Computed values

compound; symmetry; functional; bulk modulus B [GPa]
Sc2IrCuIn4; Amm2; r2SCAN meta-GGA; 100